## Pb₂SnS₃ in #164
GGA-PBEsol results
calculated band gap: 0.00 eV

## WTiC in #160
r²SCAN results
calculated band gap: 0.00 eV

## TaNbC in #164, 2 + 2 superlattice
r²SCAN results
calculated band gap: 0.00 eV

## ZrS in #129, +4.5% shear strain between [100] and [001]
AM05 results
calculated band gap: 0.00 eV
lab value: unstrained ZrS (NaCl type, Fm-3m): band gap = 0 eV (a metal, no gap)

## InAuPdSb in #156
r²SCAN results
calculated band gap: 0.00 eV

## NaZnAs in #129
HSE06@PBE results
calculated band gap: 1.28 eV

## Rb₂PtC₂ in #164
GW (G0W0 from LDA) results
calculated band gap: 1.57 eV

## B2 MgPd, +2% biaxial strain in the (001) plane, other dimensions held
RPBE results
calculated band gap: 0.00 eV